Relaxed structures from a DFT study of the etch step (*N)2SiF2 + HCl(g) → (*N)SiClF2 + *NH (HCl breaking the Si-N back bond; once the site has reacted with 1 HF) on β-Si3N4(10-10) with 4.5 NH2 and 4.5 NH per nm²

They can include metastable forms, forms that only their symmetry keeps from distorting, and reference structures, such as a clean host or a free molecule. Many lattices were held, and may come from another functional. Learned potentials proposed many of the starting structures, and made any amorphous part.

A slab (2 F, 29 H, 53 N and 36 Si atoms), relaxed in r2SCAN+rVV10 with the first 48 atoms held:
120
Lattice="11.5584 0 0 -1.5723 11.451 0 0 0 25" pbc="T T F"
H 10.96 0.42 6
H 8.77 2.33 6
H 6.58 4.23 6
H 4.39 6.14 6
H 2.2 8.05 6
H 0.01 9.96 6
H 4.84 0.96 7.16
H 2.65 2.87 7.16
H 0.46 4.78 7.16
H 9.83 6.69 7.16
H 7.64 8.6 7.16
H 5.45 10.5 7.16
Si 10.87 0.32 7.48
Si 8.68 2.23 7.48
Si 6.49 4.13 7.48
Si 4.31 6.04 7.48
Si 2.12 7.95 7.48
Si -0.07 9.86 7.48
N 5.23 0.48 7.96
N 9.25 0.66 7.98
N 3.04 2.39 7.96
N 7.06 2.57 7.98
N 0.86 4.29 7.96
N 4.87 4.48 7.98
N 10.23 6.2 7.96
N 2.68 6.39 7.98
N 8.04 8.11 7.96
N 0.49 8.3 7.98
N 5.85 10.02 7.96
N 9.86 10.21 7.98
N 0.35 1.51 8.18
N 9.72 3.42 8.18
N 7.54 5.33 8.18
N 5.35 7.24 8.18
N 3.16 9.15 8.18
N 0.97 11.05 8.18
Si 2 1.19 8.63
Si -0.19 3.1 8.63
Si 9.18 5 8.63
Si 6.99 6.91 8.63
Si 4.8 8.82 8.63
Si 2.61 10.73 8.63
Si 6.14 1.52 9
Si 3.95 3.42 9
Si 1.76 5.33 9
Si -0.43 7.24 9
Si 8.94 9.15 9
Si 6.75 11.06 9
N 7.258 0.607 9.945
N 5.068 2.513 9.944
N 2.878 4.417 9.944
N 0.687 6.312 9.931
N 10.04 8.228 9.934
N 7.867 10.145 9.947
N 2.116 1.261 10.367
N -0.068 3.174 10.368
N 9.301 5.09 10.366
N 7.102 6.999 10.368
N 4.91 8.903 10.368
N 2.737 10.817 10.364
Si 3.28 0.405 11.315
Si 1.063 2.267 11.332
Si 10.426 4.176 11.322
Si 8.231 6.087 11.319
Si 6.052 8.009 11.331
Si 3.905 9.946 11.317
Si 0.816 6.445 11.649
H 0.826 8.708 11.557
Si 7.431 0.782 11.666
Si 5.228 2.686 11.664
Si 3.024 4.579 11.662
Si 10.159 8.359 11.653
Si 8.023 10.311 11.669
N 0.244 8.02 12.038
N 9.07 0.446 12.135
N 6.865 2.36 12.12
N 4.661 4.264 12.131
N 2.467 6.174 12.111
N 9.676 9.958 12.12
N 4.184 1.487 12.28
N 1.969 3.377 12.29
N -0.226 5.264 12.314
N 9.14 7.161 12.314
N 6.984 9.092 12.284
N 4.812 11.03 12.272
N 0.21 1.229 12.433
N 9.552 3.161 12.412
N 7.349 5.075 12.411
N 5.149 7.004 12.433
N 3.044 8.981 12.515
N 0.876 10.852 12.497
Si 10.131 1.6 12.92
Si 7.922 3.498 12.878
Si 5.718 5.416 12.879
Si 3.5 7.336 12.876
Si -0.815 11.094 12.875
H 4.315 1.217 13.246
H 2.187 3.035 13.217
H 0.112 4.816 13.157
H 9.48 6.722 13.161
H 7.176 8.763 13.221
H 4.906 10.783 13.247
Si 1.902 9.857 13.455
F 1.141 8.943 14.512
F 2.708 10.822 14.46
N 10.127 1.529 14.626
N 7.844 3.222 14.574
N 5.635 5.145 14.584
N 3.331 7.035 14.57
N -1.009 10.854 14.575
H 2.377 6.953 14.898
H -1.092 9.891 14.869
H 10.63 0.728 14.995
H 6.943 3.46 14.978
H 4.734 5.428 14.962
H 9.22 1.644 15.059
H 8.585 3.647 15.119
H 6.359 5.62 15.112
H 3.83 7.66 15.194
H -0.353 11.324 15.189

A slab (1 Cl, 2 F, 30 H, 53 N and 36 Si atoms), relaxed in r2SCAN+rVV10 with the first 48 atoms held:
122
Lattice="11.5584 0 0 -1.5723 11.451 0 0 0 25" pbc="T T F"
H 10.96 0.42 6
H 8.77 2.33 6
H 6.58 4.23 6
H 4.39 6.14 6
H 2.2 8.05 6
H 0.01 9.96 6
H 4.84 0.96 7.16
H 2.65 2.87 7.16
H 0.46 4.78 7.16
H 9.83 6.69 7.16
H 7.64 8.6 7.16
H 5.45 10.5 7.16
Si 10.87 0.32 7.48
Si 8.68 2.23 7.48
Si 6.49 4.13 7.48
Si 4.31 6.04 7.48
Si 2.12 7.95 7.48
Si -0.07 9.86 7.48
N 5.23 0.48 7.96
N 9.25 0.66 7.98
N 3.04 2.39 7.96
N 7.06 2.57 7.98
N 0.86 4.29 7.96
N 4.87 4.48 7.98
N 10.23 6.2 7.96
N 2.68 6.39 7.98
N 8.04 8.11 7.96
N 0.49 8.3 7.98
N 5.85 10.02 7.96
N 9.86 10.21 7.98
N 0.35 1.51 8.18
N 9.72 3.42 8.18
N 7.54 5.33 8.18
N 5.35 7.24 8.18
N 3.16 9.15 8.18
N 0.97 11.05 8.18
Si 2 1.19 8.63
Si -0.19 3.1 8.63
Si 9.18 5 8.63
Si 6.99 6.91 8.63
Si 4.8 8.82 8.63
Si 2.61 10.73 8.63
Si 6.14 1.52 9
Si 3.95 3.42 9
Si 1.76 5.33 9
Si -0.43 7.24 9
Si 8.94 9.15 9
Si 6.75 11.06 9
N 7.251 0.6 9.941
N 5.072 2.515 9.946
N 0.694 6.307 9.937
N 10.049 8.227 9.934
N 7.868 10.136 9.941
N 2.886 4.423 9.953
N 2.093 1.269 10.369
N -0.083 3.19 10.371
N 9.288 5.103 10.369
N 7.092 7.01 10.36
N 4.888 8.909 10.36
N 2.729 10.838 10.362
Si 3.261 0.416 11.315
Si 1.045 2.283 11.341
Si 10.417 4.188 11.331
Si 8.238 6.116 11.321
Si 6.064 8.04 11.311
Si 3.905 9.976 11.306
H 0.853 8.715 11.571
Si 7.418 0.766 11.66
Si 5.234 2.677 11.668
Si 3.031 4.57 11.676
Si 0.811 6.452 11.656
Si 10.174 8.385 11.657
Si 8.029 10.294 11.662
N 0.258 8.03 12.038
N 9.057 0.429 12.099
N 6.881 2.353 12.115
N 2.473 6.176 12.147
N 9.692 9.989 12.108
N 4.675 4.254 12.154
N 4.191 1.48 12.273
N 1.986 3.368 12.283
N -0.214 5.262 12.292
N 9.161 7.176 12.312
N 6.997 9.082 12.281
N 4.818 11.018 12.288
N 9.54 3.184 12.447
N 7.336 5.112 12.416
N 5.131 7.022 12.379
N 0.171 1.272 12.458
N 3.017 9.014 12.493
N 0.854 10.863 12.49
Si 3.505 7.396 12.771
Si 10.071 1.583 12.878
Si 7.885 3.533 12.879
Si 5.695 5.457 12.859
Si -0.823 11.137 12.919
H 8.694 7.424 13.176
H 4.232 1.275 13.263
H 2.044 3.141 13.266
H -0.434 5.28 13.276
H 6.703 9.136 13.266
H 4.95 10.716 13.254
Si 1.91 9.924 13.455
F 2.713 10.885 14.437
N 9.781 1.275 14.54
F 1.185 8.963 14.506
N 7.571 3.425 14.573
N 5.437 5.435 14.581
N 3.453 7.295 14.598
N -0.851 11.018 14.628
H 9.19 0.51 14.838
H 3.901 6.39 14.868
H 7.788 2.52 14.974
H 5.723 4.549 14.99
H 2.532 7.418 15.01
H 4.122 8.046 14.96
H 8.017 4.137 15.143
H 5.955 6.177 15.052
H -0.563 10.147 15.053
H 9.849 11.341 15.054
Cl 5.716 9.253 15.22
H 10.178 1.794 15.307

A slab (2 F, 29 H, 53 N and 36 Si atoms), relaxed in r2SCAN+rVV10 with the first 48 atoms held:
120
Lattice="11.5584 0 0 -1.5723 11.451 0 0 0 25" pbc="T T F"
H 10.96 0.42 6
H 8.77 2.33 6
H 6.58 4.23 6
H 4.39 6.14 6
H 2.2 8.05 6
H 0.01 9.96 6
H 4.84 0.96 7.16
H 2.65 2.87 7.16
H 0.46 4.78 7.16
H 9.83 6.69 7.16
H 7.64 8.6 7.16
H 5.45 10.5 7.16
Si 10.87 0.32 7.48
Si 8.68 2.23 7.48
Si 6.49 4.13 7.48
Si 4.31 6.04 7.48
Si 2.12 7.95 7.48
Si -0.07 9.86 7.48
N 5.23 0.48 7.96
N 9.25 0.66 7.98
N 3.04 2.39 7.96
N 7.06 2.57 7.98
N 0.86 4.29 7.96
N 4.87 4.48 7.98
N 10.23 6.2 7.96
N 2.68 6.39 7.98
N 8.04 8.11 7.96
N 0.49 8.3 7.98
N 5.85 10.02 7.96
N 9.86 10.21 7.98
N 0.35 1.51 8.18
N 9.72 3.42 8.18
N 7.54 5.33 8.18
N 5.35 7.24 8.18
N 3.16 9.15 8.18
N 0.97 11.05 8.18
Si 2 1.19 8.63
Si -0.19 3.1 8.63
Si 9.18 5 8.63
Si 6.99 6.91 8.63
Si 4.8 8.82 8.63
Si 2.61 10.73 8.63
Si 6.14 1.52 9
Si 3.95 3.42 9
Si 1.76 5.33 9
Si -0.43 7.24 9
Si 8.94 9.15 9
Si 6.75 11.06 9
N 7.255 0.603 9.941
N 5.072 2.512 9.945
N 2.882 4.416 9.946
N 0.688 6.312 9.932
N 10.041 8.231 9.934
N 7.866 10.141 9.942
N 2.104 1.265 10.368
N -0.072 3.183 10.369
N 9.298 5.096 10.368
N 7.097 7.006 10.368
N 4.902 8.905 10.369
N 2.728 10.823 10.363
Si 3.269 0.408 11.314
Si 1.061 2.284 11.333
Si 10.43 4.193 11.324
Si 8.233 6.104 11.321
Si 6.044 8.013 11.334
Si 3.886 9.94 11.316
H 0.847 8.722 11.6
Si 7.416 0.766 11.655
Si 5.235 2.681 11.665
Si 3.036 4.589 11.668
Si 0.834 6.454 11.654
Si 10.174 8.376 11.655
Si 8.036 10.295 11.657
N 0.25 8.023 12.044
N 9.056 0.423 12.111
N 6.881 2.346 12.125
N 4.679 4.255 12.133
N 2.488 6.186 12.109
N 9.692 9.984 12.113
N 4.185 1.486 12.274
N 1.976 3.383 12.295
N -0.218 5.272 12.316
N 9.149 7.175 12.309
N 6.994 9.088 12.281
N 4.804 11.019 12.268
N 0.181 1.264 12.443
N 9.551 3.174 12.425
N 7.341 5.095 12.412
N 5.141 7.019 12.439
N 3.011 8.997 12.511
N 0.864 10.862 12.495
Si 10.084 1.586 12.851
Si 7.898 3.529 12.874
Si 5.693 5.444 12.881
Si 3.495 7.372 12.924
Si -0.812 11.135 12.908
H 2.208 3.028 13.215
H 0.136 4.822 13.15
H 9.477 6.75 13.167
H 7.181 8.757 13.218
H 4.261 1.254 13.256
H 4.862 10.789 13.25
Si 1.913 9.91 13.465
F 2.738 10.871 14.445
N 9.789 1.354 14.539
F 1.118 9.017 14.518
N 7.645 3.426 14.582
N 5.443 5.324 14.583
N 3.38 7.294 14.632
N -0.85 11.039 14.621
H 9.413 0.479 14.869
H 8.038 2.574 14.97
H 5.79 4.45 14.971
H 3.73 6.425 15.022
H 2.493 7.541 15.048
H 11.489 0.014 15.076
H 8.032 4.209 15.098
H 5.828 6.093 15.121
H -0.597 10.171 15.07
H 10.292 1.853 15.258

A slab (1 Cl, 2 F, 30 H, 53 N and 36 Si atoms), relaxed in r2SCAN+rVV10 with the first 48 atoms held:
122
Lattice="11.5584 0 0 -1.5723 11.451 0 0 0 25" pbc="T T F"
H 10.96 0.42 6
H 8.77 2.33 6
H 6.58 4.23 6
H 4.39 6.14 6
H 2.2 8.05 6
H 0.01 9.96 6
H 4.84 0.96 7.16
H 2.65 2.87 7.16
H 0.46 4.78 7.16
H 9.83 6.69 7.16
H 7.64 8.6 7.16
H 5.45 10.5 7.16
Si 10.87 0.32 7.48
Si 8.68 2.23 7.48
Si 6.49 4.13 7.48
Si 4.31 6.04 7.48
Si 2.12 7.95 7.48
Si -0.07 9.86 7.48
N 5.23 0.48 7.96
N 9.25 0.66 7.98
N 3.04 2.39 7.96
N 7.06 2.57 7.98
N 0.86 4.29 7.96
N 4.87 4.48 7.98
N 10.23 6.2 7.96
N 2.68 6.39 7.98
N 8.04 8.11 7.96
N 0.49 8.3 7.98
N 5.85 10.02 7.96
N 9.86 10.21 7.98
N 0.35 1.51 8.18
N 9.72 3.42 8.18
N 7.54 5.33 8.18
N 5.35 7.24 8.18
N 3.16 9.15 8.18
N 0.97 11.05 8.18
Si 2 1.19 8.63
Si -0.19 3.1 8.63
Si 9.18 5 8.63
Si 6.99 6.91 8.63
Si 4.8 8.82 8.63
Si 2.61 10.73 8.63
Si 6.14 1.52 9
Si 3.95 3.42 9
Si 1.76 5.33 9
Si -0.43 7.24 9
Si 8.94 9.15 9
Si 6.75 11.06 9
N 7.254 0.603 9.935
N 5.073 2.516 9.946
N 2.881 4.42 9.948
N 0.685 6.309 9.935
N 10.038 8.225 9.933
N 7.863 10.132 9.938
N 2.102 1.254 10.369
N -0.075 3.172 10.367
N 9.297 5.086 10.369
N 7.111 7.02 10.376
N 4.905 8.912 10.365
N 2.729 10.822 10.364
Si 3.266 0.401 11.326
Si 1.053 2.266 11.338
Si 10.419 4.161 11.332
Si 8.229 6.07 11.322
Si 5.995 7.97 11.3
Si 3.889 9.951 11.323
Si 10.185 8.381 11.646
H 0.853 8.715 11.643
Si 8.07 10.354 11.626
Si 7.409 0.777 11.656
Si 5.237 2.683 11.674
Si 3.024 4.578 11.675
Si 0.815 6.439 11.659
N 9.055 0.432 12.076
N 6.881 2.358 12.127
N 4.661 4.259 12.143
N 2.461 6.171 12.135
N 0.242 8.009 12.055
N 9.693 9.985 12.088
N 4.202 1.469 12.274
N 1.969 3.37 12.287
N -0.253 5.273 12.304
N 9.103 7.208 12.31
N 7.041 9.036 12.342
N 4.864 10.975 12.264
N 0.186 1.244 12.447
N 9.559 3.14 12.431
N 7.34 5.076 12.406
N 5.125 6.996 12.404
N 3.024 8.986 12.5
N 0.87 10.847 12.512
H 7.754 8.347 12.683
Si 10.094 1.556 12.888
Si 7.928 3.515 12.931
Si 5.711 5.418 12.895
Si 3.487 7.35 12.903
Si -0.803 11.12 12.938
H 2.131 3.07 13.24
H -0.035 4.924 13.228
H 9.39 6.818 13.202
H 4.258 1.26 13.263
H 6.574 9.37 13.255
H 4.942 10.773 13.268
Si 1.941 9.898 13.48
F 2.742 10.879 14.441
N 9.83 1.192 14.529
F 1.168 8.976 14.519
N 7.912 3.477 14.629
N 5.649 5.2 14.592
N 3.395 7.107 14.597
N -0.873 10.953 14.635
H 9.167 0.467 14.806
H 8.4 2.69 15.039
H 4.755 5.482 14.986
H 2.472 7.067 15.008
Cl 6.085 9.924 15.033
H 9.768 11.054 15.047
H 7.017 3.646 15.072
H 6.382 5.685 15.101
H 3.981 7.735 15.145
H -0.386 10.179 15.063
H 10.39 1.541 15.292

A slab (2 F, 29 H, 53 N and 36 Si atoms), relaxed in r2SCAN+rVV10 with the first 48 atoms held:
120
Lattice="11.5584 0 0 -1.5723 11.451 0 0 0 25" pbc="T T F"
H 10.96 0.42 6
H 8.77 2.33 6
H 6.58 4.23 6
H 4.39 6.14 6
H 2.2 8.05 6
H 0.01 9.96 6
H 4.84 0.96 7.16
H 2.65 2.87 7.16
H 0.46 4.78 7.16
H 9.83 6.69 7.16
H 7.64 8.6 7.16
H 5.45 10.5 7.16
Si 10.87 0.32 7.48
Si 8.68 2.23 7.48
Si 6.49 4.13 7.48
Si 4.31 6.04 7.48
Si 2.12 7.95 7.48
Si -0.07 9.86 7.48
N 5.23 0.48 7.96
N 9.25 0.66 7.98
N 3.04 2.39 7.96
N 7.06 2.57 7.98
N 0.86 4.29 7.96
N 4.87 4.48 7.98
N 10.23 6.2 7.96
N 2.68 6.39 7.98
N 8.04 8.11 7.96
N 0.49 8.3 7.98
N 5.85 10.02 7.96
N 9.86 10.21 7.98
N 0.35 1.51 8.18
N 9.72 3.42 8.18
N 7.54 5.33 8.18
N 5.35 7.24 8.18
N 3.16 9.15 8.18
N 0.97 11.05 8.18
Si 2 1.19 8.63
Si -0.19 3.1 8.63
Si 9.18 5 8.63
Si 6.99 6.91 8.63
Si 4.8 8.82 8.63
Si 2.61 10.73 8.63
Si 6.14 1.52 9
Si 3.95 3.42 9
Si 1.76 5.33 9
Si -0.43 7.24 9
Si 8.94 9.15 9
Si 6.75 11.06 9
N 7.256 0.608 9.942
N 5.073 2.515 9.949
N 2.878 4.415 9.944
N 0.687 6.312 9.93
N 10.04 8.228 9.936
N 7.866 10.143 9.943
N 2.11 1.254 10.37
N -0.066 3.174 10.368
N 9.303 5.089 10.366
N 7.103 7.002 10.365
N 4.915 8.907 10.366
N 2.734 10.816 10.364
Si 3.276 0.399 11.32
Si 1.063 2.27 11.333
Si 10.431 4.178 11.322
Si 8.236 6.093 11.317
Si 6.054 8.009 11.33
Si 3.903 9.943 11.312
Si 0.816 6.449 11.649
H 0.836 8.716 11.583
Si 7.416 0.786 11.659
Si 5.235 2.688 11.673
Si 3.024 4.577 11.664
Si 10.166 8.373 11.658
Si 8.033 10.298 11.661
N 0.248 8.022 12.045
N 9.051 0.428 12.113
N 6.878 2.363 12.145
N 4.659 4.262 12.136
N 2.466 6.172 12.108
N 9.689 9.981 12.113
N 4.186 1.485 12.278
N 1.971 3.373 12.296
N -0.224 5.265 12.309
N 9.143 7.17 12.305
N 6.99 9.088 12.287
N 4.808 11.03 12.266
N 0.199 1.244 12.444
N 9.565 3.15 12.416
N 7.343 5.078 12.392
N 5.147 7.005 12.424
N 3.049 8.979 12.51
N 0.882 10.843 12.506
Si 10.108 1.565 12.852
Si 7.938 3.53 12.903
Si 5.718 5.42 12.873
Si 3.5 7.334 12.87
Si -0.799 11.111 12.922
H 2.226 3.002 13.204
H 0.097 4.836 13.168
H 9.412 6.779 13.199
H 7.221 8.731 13.205
H 4.866 10.803 13.249
H 4.272 1.244 13.257
Si 1.928 9.87 13.46
N 9.957 1.23 14.541
F 1.16 8.963 14.519
F 2.766 10.817 14.451
N 7.943 3.507 14.613
N 5.652 5.167 14.578
N 3.326 7.031 14.564
N -0.831 10.982 14.632
H 9.089 0.868 14.903
H 2.37 6.929 14.882
H 4.76 5.458 14.969
H -0.462 10.139 15.048
H 9.832 11.222 15.037
H 8.556 2.853 15.07
H 7.05 3.611 15.078
H 6.399 5.624 15.091
H 10.471 1.753 15.235
H 3.805 7.664 15.195

A slab (1 Cl, 2 F, 30 H, 53 N and 36 Si atoms), relaxed in r2SCAN+rVV10 with the first 48 atoms held:
122
Lattice="11.5584 0 0 -1.5723 11.451 0 0 0 25" pbc="T T F"
H 10.96 0.42 6
H 8.77 2.33 6
H 6.58 4.23 6
H 4.39 6.14 6
H 2.2 8.05 6
H 0.01 9.96 6
H 4.84 0.96 7.16
H 2.65 2.87 7.16
H 0.46 4.78 7.16
H 9.83 6.69 7.16
H 7.64 8.6 7.16
H 5.45 10.5 7.16
Si 10.87 0.32 7.48
Si 8.68 2.23 7.48
Si 6.49 4.13 7.48
Si 4.31 6.04 7.48
Si 2.12 7.95 7.48
Si -0.07 9.86 7.48
N 5.23 0.48 7.96
N 9.25 0.66 7.98
N 3.04 2.39 7.96
N 7.06 2.57 7.98
N 0.86 4.29 7.96
N 4.87 4.48 7.98
N 10.23 6.2 7.96
N 2.68 6.39 7.98
N 8.04 8.11 7.96
N 0.49 8.3 7.98
N 5.85 10.02 7.96
N 9.86 10.21 7.98
N 0.35 1.51 8.18
N 9.72 3.42 8.18
N 7.54 5.33 8.18
N 5.35 7.24 8.18
N 3.16 9.15 8.18
N 0.97 11.05 8.18
Si 2 1.19 8.63
Si -0.19 3.1 8.63
Si 9.18 5 8.63
Si 6.99 6.91 8.63
Si 4.8 8.82 8.63
Si 2.61 10.73 8.63
Si 6.14 1.52 9
Si 3.95 3.42 9
Si 1.76 5.33 9
Si -0.43 7.24 9
Si 8.94 9.15 9
Si 6.75 11.06 9
N 7.258 0.606 9.944
N 5.071 2.51 9.941
N 2.886 4.415 9.938
N 0.688 6.312 9.929
N 10.04 8.227 9.934
N 7.864 10.145 9.947
N 2.106 1.269 10.366
N -0.087 3.17 10.365
N 9.292 5.092 10.368
N 7.103 7.005 10.372
N 4.911 8.91 10.373
N 2.737 10.829 10.368
Si 3.27 0.415 11.316
Si 1.062 2.286 11.338
Si 10.437 4.194 11.329
Si 8.252 6.109 11.326
Si 6.078 8.036 11.331
Si 3.92 9.975 11.314
Si 0.811 6.453 11.65
H 0.849 8.731 11.571
Si 7.439 0.796 11.659
Si 5.228 2.686 11.654
Si 3.017 4.575 11.655
Si 10.178 8.39 11.655
Si 8.049 10.33 11.665
N 0.263 8.038 12.037
N 9.072 0.463 12.134
N 6.872 2.376 12.108
N 4.672 4.27 12.118
N 2.492 6.195 12.071
N 9.704 10.001 12.093
N 4.194 1.488 12.269
N 1.981 3.383 12.277
N -0.216 5.275 12.302
N 9.155 7.189 12.309
N 7.007 9.113 12.283
N 4.831 11.045 12.269
N 0.206 1.26 12.447
N 9.556 3.187 12.435
N 7.361 5.107 12.443
N 5.164 7.027 12.443
N 3.065 9.012 12.535
N 0.88 10.863 12.504
Si 3.501 7.372 12.784
Si 10.131 1.606 12.902
Si 7.92 3.511 12.874
Si 5.714 5.426 12.85
Si -0.802 11.13 12.927
H 9.425 6.813 13.209
H 7.148 8.842 13.246
H 3.993 1.477 13.26
H 1.765 3.459 13.273
H -0.002 4.999 13.265
H 4.818 10.884 13.266
Si 1.928 9.919 13.468
F 1.227 8.957 14.523
F 2.775 10.855 14.453
N 10.091 1.341 14.603
N 7.793 3.19 14.562
N 5.45 5.273 14.573
N 3.296 7.057 14.581
N -0.839 10.956 14.626
H 2.481 6.384 14.781
H 4.947 4.449 14.881
H 4.145 6.509 14.868
H 9.184 1.537 15.011
H 6.882 3.027 14.964
H -0.539 10.077 15.024
H 10.79 1.885 15.104
H 9.852 11.27 15.05
H 8.381 3.707 15.204
Cl 1.313 4.834 15.167
H 6.25 5.424 15.175
H 3.185 7.875 15.174

A slab (2 F, 29 H, 53 N and 36 Si atoms), relaxed in r2SCAN+rVV10 with the first 48 atoms held:
120
Lattice="11.5584 0 0 -1.5723 11.451 0 0 0 25" pbc="T T F"
H 10.96 0.42 6
H 8.77 2.33 6
H 6.58 4.23 6
H 4.39 6.14 6
H 2.2 8.05 6
H 0.01 9.96 6
H 4.84 0.96 7.16
H 2.65 2.87 7.16
H 0.46 4.78 7.16
H 9.83 6.69 7.16
H 7.64 8.6 7.16
H 5.45 10.5 7.16
Si 10.87 0.32 7.48
Si 8.68 2.23 7.48
Si 6.49 4.13 7.48
Si 4.31 6.04 7.48
Si 2.12 7.95 7.48
Si -0.07 9.86 7.48
N 5.23 0.48 7.96
N 9.25 0.66 7.98
N 3.04 2.39 7.96
N 7.06 2.57 7.98
N 0.86 4.29 7.96
N 4.87 4.48 7.98
N 10.23 6.2 7.96
N 2.68 6.39 7.98
N 8.04 8.11 7.96
N 0.49 8.3 7.98
N 5.85 10.02 7.96
N 9.86 10.21 7.98
N 0.35 1.51 8.18
N 9.72 3.42 8.18
N 7.54 5.33 8.18
N 5.35 7.24 8.18
N 3.16 9.15 8.18
N 0.97 11.05 8.18
Si 2 1.19 8.63
Si -0.19 3.1 8.63
Si 9.18 5 8.63
Si 6.99 6.91 8.63
Si 4.8 8.82 8.63
Si 2.61 10.73 8.63
Si 6.14 1.52 9
Si 3.95 3.42 9
Si 1.76 5.33 9
Si -0.43 7.24 9
Si 8.94 9.15 9
Si 6.75 11.06 9
N 7.257 0.607 9.944
N 5.069 2.513 9.941
N 2.881 4.419 9.944
N 0.69 6.314 9.932
N 10.039 8.225 9.935
N 7.866 10.143 9.947
N 2.115 1.261 10.368
N -0.067 3.18 10.368
N 9.302 5.096 10.367
N 7.099 6.999 10.368
N 4.905 8.894 10.367
N 2.734 10.82 10.363
Si 3.271 0.398 11.318
Si 1.067 2.276 11.33
Si 10.44 4.195 11.323
Si 8.244 6.103 11.321
Si 6.056 8.011 11.335
Si 3.897 9.939 11.311
H 0.852 8.73 11.591
Si 7.422 0.774 11.661
Si 5.224 2.679 11.655
Si 3.025 4.595 11.662
Si 0.836 6.463 11.654
Si 10.176 8.385 11.654
Si 8.036 10.313 11.667
N 0.257 8.034 12.04
N 9.06 0.448 12.129
N 6.863 2.358 12.121
N 4.665 4.255 12.125
N 2.493 6.193 12.113
N 9.695 9.991 12.105
N 4.182 1.485 12.278
N 1.979 3.382 12.29
N -0.204 5.273 12.306
N 9.154 7.181 12.293
N 6.985 9.105 12.277
N 4.804 11.027 12.269
N 0.207 1.248 12.434
N 9.562 3.175 12.422
N 7.361 5.093 12.432
N 5.168 7.004 12.449
N 3.032 8.987 12.501
N 0.881 10.851 12.509
Si 10.128 1.587 12.881
Si 7.922 3.503 12.861
Si 5.71 5.415 12.862
Si 3.519 7.367 12.922
Si -0.798 11.117 12.919
H 4.321 1.197 13.238
H 2.223 3.011 13.2
H 0.104 4.853 13.173
H 4.886 10.78 13.246
H 9.287 6.904 13.255
H 7.009 8.912 13.27
Si 1.938 9.889 13.465
F 2.757 10.86 14.444
F 1.172 8.976 14.521
N 10.072 1.31 14.581
N 7.831 3.175 14.559
N 5.479 5.169 14.559
N 3.445 7.296 14.628
N -0.848 10.979 14.628
H 6.902 3.125 14.95
H 5 4.337 14.868
H 9.185 1.578 14.993
H 4.005 6.556 15.034
H -0.433 10.154 15.038
H 9.794 11.154 15.026
H 10.83 1.732 15.106
H 2.552 7.387 15.09
H 8.41 3.749 15.162
H 6.185 5.454 15.222
